1. gaseous ReO(OH), name: hydroxooxorhenium: ωB97X-D3(BJ) minimum Re–O distance between central atom and ligand 1.672 Å, maximum Re–O distance (central atom to ligand) 1.845 Å, ∠O–Re–O 145 degrees
2. gaseous ReO3(OH)⁻, doublet, anion of: hydroxotrioxorhenium: ωB97X-D3(BJ) minimum Re–O distance between central atom and ligand 1.723 Å, maximum Re–O distance (central atom to ligand) 1.942 Å, smallest angle between two Re–O bonds at the same Re atom 88 degrees, widest angle at rhenium between two Re–O bonds 116 degrees